{"compound": "gas-phase dissociative ionization e⁻ + SnMe2(NH2)2 → SnMe2(NH2)⁺ + NH2 + 2 e⁻", "method": "ωB97M-V//ωB97X-D3(BJ)", "remark": "not checked against measurements", "thermochemical onset at 0 K [eV]": 9.41}
{"compound": "dissociative ionization of gas-phase MgHCl by electron impact to give MgH⁺ + Cl + 2e⁻", "method": "B2GP-PLYP-D3(BJ)//ωB97X-D3(BJ)", "remark": "not checked against measurements", "thermochemical onset at 0 K [eV]": 11.80}
{"compound": "gas-phase ion-pair formation e⁻ + Ge(allyl)Cl3 → GeCl3⁻ + allyl⁺ + e⁻", "method": "B2GP-PLYP-D3(BJ)//ωB97X-D3(BJ)", "remark": "not checked against measurements", "thermochemical onset at 0 K [eV]": 6.91}
{"compound": "the gas-phase dissociative ionization e⁻ + RuH2Cl2 → RuH2Cl + Cl⁺ + 2 e⁻", "method": "B2GP-PLYP-D3(BJ)//ωB97X-D3(BJ)", "remark": "not checked against measurements; a species has a lower, rearranged form", "thermochemical onset at 0 K [eV]": 16.66}
{"compound": "gas-phase dissociative electron attachment e⁻ + TiCp(NMe2) → TiCp + NMe2⁻", "method": "B2GP-PLYP-D3(BJ)//ωB97X-D3(BJ)", "remark": "not checked against measurements; a ground state's spin is unsure", "thermochemical onset at 0 K [eV]": 3.24}
{"compound": "the gas-phase ion-pair formation e⁻ + ReMe4 → ReMe3⁺ + CH3⁻ + e⁻", "method": "ωB97M-V//ωB97X-D3(BJ)", "remark": "not checked against measurements", "thermochemical onset at 0 K [eV]": 9.20}
{"compound": "gas-phase dissociative electron attachment e⁻ + ZnEt(nPr) → Zn(nPr)⁻ + C2H5", "method": "PBE0-D3(BJ)//ωB97X-D3(BJ)", "remark": "not checked against measurements", "thermochemical onset at 0 K [eV]": 1.91}
{"compound": "gas-phase dissociative ionization e⁻ + MgCp(NCO) → MgCp⁺ + NCO + 2 e⁻", "method": "ωB97M-V//ωB97X-D3(BJ)", "remark": "not checked against measurements", "thermochemical onset at 0 K [eV]": 11.36}